Au6Zn2Cu (space group P-1)
functional: vdW-DF3-opt1
volume: 16 Å3/atom

YTaGe (space group P4/nmm)
functional: r2SCAN+SOC
enthalpy of formation: -0.7 eV atom⁻¹